First-principles data

We ran PBEsol0 on Sn2GeSi in R3m, No. 160 (at 1.5 GPa) and found that its calculated minimum direct band gap is 1.188 eV.
We ran r2SCAN on W2MoO9 in P-3m1 (remark: doubtful) and found that its me* is 0.25 m_e.